Computed values

When ilmenite-type SnMgO3 is calculated with r2SCAN+rVV10, the self-trapped hole level depth is 1.78 eV and the self-trapped hole (STH) binding energy is 0.651 eV.
When Sc5Ga3 (P63/mcm) is calculated with r²SCAN, the total magnetic moment per atom is 0.00 Bohr magnetons per atom.